TASK gives interstitial O near the interface of amorphous Hf0.5Zr0.5O2 on amorphous SiO2 (4.0 Å into the amorphous Hf0.5Zr0.5O2 from interface 1, bonded to 3 Hf + 1 O at charge +2, bonded to 1 Hf + 1 Si at charge -2) (remark: one site in one model; shallow levels aren't counted; includes a wider rearrangement of the stack; a charge that is stable in HSE06 wasn't tried in r2SCAN; the defect moves or rebonds away from this site; its depth differs with its charge) a preferred charge state for a Fermi level at the valence band top of amorphous Hf0.5Zr0.5O2 of 0.00 e and an equilibrium defect charge in the n-type limit, EF = EC of amorphous Hf0.5Zr0.5O2 of -2 e.